Simulation summary

crystal & system & theory & remark & result \\
\hline
FeSi-type cobalt monosilicide & scandium-for-cobalt substitution (Sc$_\text{Co}$) & PBEsol & not checked against measurements & relaxation volume ΔV$_{rel}$ 13.1 Å^3; strain derivative of the formation energy under tensile biaxial strain in the (001) plane -239 meV/%; formation energy change per unit tensile strain under [100] uniaxial stress -86 meV/% \\
the reaction TiCl3* → TiCl2* + Cl* on Si/Ti-terminated C54-TiSi2(131) (axes a < b < c) & - & RPBE//rev-vdW-DF2 & - & E$_a$ from the adsorbed reactant 0.88 eV \\
gas-phase reaction Zr(NMe2)3(OiPr) → Zr(NMe2)3(OH) + propene & - & ωB97M-V//PBE0-D3(BJ) & not checked against measurements & reaction enthalpy change, ΔH$_{rxn}$ (298 K) 69.1 kJ mol⁻¹; G(products) − G(reactants) at 298 K and 1 bar 11 kJ mol⁻¹; G(products) − G(reactants) at 500 K and 1 bar -32 kJ mol⁻¹; G(products) − G(reactants) at 700 K and 1 bar -74 kJ mol⁻¹ \\
wurtzite GaN doped with 16.7% In on the cation sites & (0001) layer biaxially strained by +1%, one quasi-random Ga$_{40}$In$_8$N$_{48}$ structure, one polar domain & r²SCAN+rVV10 & - & clamped-ion term e33^(0) -0.82 C/m²; e33 − e33^(0), with e33^(0) the clamped-ion term 1.84 C/m²; unrelaxed-ion elastic constant C33 417 GPa \\
aqueous-phase water attack that breaks the Si-N bond of the Si oxynitride model cluster Si(OSiH$_3$)$_3$-NHSiH$_3$ & model with 3 extra explicit waters, reacting associatively in pure water & ωB97M-V/C-PCM//B3LYP-D4 & this method missed its lab check; ωB97M-V's Si-N barriers are far below those from measured etch rates & Gibbs free energy barrier at 25 °C (largest rise from the reactants or any preceding minimum) 91.2 kJ mol⁻¹; log10 of the per-bond transition state theory rate in s⁻¹ at 25 °C in pure H2O -3.2 \\
I41/amd TiO$_2$ (anatase) as a freestanding (001) slab 2 cation layers thick & before adsorption & HSE06 on r²SCAN+rVV10 geometries & not checked against measurements & γ$_{surf}$ (mean of both faces) 1.1 J m-2; absolute difference in E$_{vac}$ between the top and bottom surfaces 0.00 eV \\
rupture of the silicon-silicon bond in SiH(OSiH$_3$)$_2$-SiH$_3$ (a molecular model of native oxide on Si) on attack by the HF$_2$⁻ ion in water & 3 additional explicit water molecules, 1 M etchant, associative mechanism & LC-ωPBE-D3(BJ)/SMD//B3LYP-D4 & this method missed its lab check; rough, as its top isn't a saddle & Gibbs free energy barrier at 25 °C (largest rise from the reactants or any preceding minimum) 80.3 kJ mol⁻¹; log10 of the reaction rate per bond in 1/s from the Eyring equation at 25 °C with 1 M etchant -1.3 \\
reaction [Fe(H$_2$O)$_6$]³⁺ + F⁻ ⇌ [FeF(H$_2$O)$_5$]²⁺ + H$_2$O in aqueous solution & - & LC-ωPBE-D3(BJ)/SMD//B3LYP-D4 with no outer waters & the same calculation in ωB97M-V/SMD missed its lab check; the method's mean absolute error on like measurements is 8.8 log units & log K for binding at 25 °C 24.8 \\
the gas-phase dissociative ionization e⁻ + GaOF → GaO + F⁺ + 2 e⁻ & - & B2GP-PLYP-D3(BJ)//ωB97X-D3(BJ) & not checked against measurements & thermochemical reaction threshold ΔE(0 K) 22.25 eV \\
non-polar orthorhombic (Pbcn) HfO2 with Ba on 3.12% of the cation sites and compensating vacancies on 1.56% of the O sites & clamped to the polar phase's (111) plane at +3% biaxial strain, in its own lowest orientation, one quasi-random Hf31BaO63 cell & r²SCAN+rVV10 & - & effective coordination number of Ba 6.8; average bond length of Ba 2.628 Å; effective coordination number of Hf 5.8; average bond length of Hf 2.096 Å; effective coordination number of O 2.9; average bond length of O 2.098 Å \\
the aqueous cleavage of the Si-O bond of Si(CH3)-O at a corner of the cage Si4O6, whose other corners bear H (a cluster model of a low-k organosilicate) by H3PO4 & 3 further explicit waters, etchant at 1 mol/L, associative path & ωB97M-V/SMD//B3LYP-D4 & this method missed its lab check; in ωB97M-V/SMD it lies below a neighboring minimum, so is no barrier from that side & ΔG‡(TS1) vs. separated reactants (Si–O formation + H transfer, 25 °C) 63.3 kJ mol⁻¹ \\
gaseous Sn(allyl)⁺ & singlet, cation of: (allyl)tin & ωB97X-D3(BJ) & - & vibrational zero-point energy 1.900 eV \\